An O atom (bonded to 1 In and 3 Zn; 2.84 Å from the defect) at interstitial H (charge -1; as a hydroxyl; nearest metals Ga at 2.4 Å, Zn at 2.5 Å, Zn at 2.6 Å, In at 2.7 Å and In at 2.8 Å) in a-InGaZnO4 obtained at a quenching rate of 3 K ps⁻¹ was studied in DFT (r2SCAN) (remark: not checked against measurements; a learned potential made the glass; metals trap two of the electrons, and in HSE06 such forms are almost never as stable as charge +1; includes a lasting rearrangement of the glass; without the cell's charged background, about 0.2 eV higher per unit of positive charge; with the core hole its sign may differ), where its initial-state contribution to the O 1s binding energy shift from the average over O atoms in the defect-free film equals 0.35 eV and its initial-state O 1s core-level binding energy shift relative to the same atom in the defect-free structure equals -0.02 eV.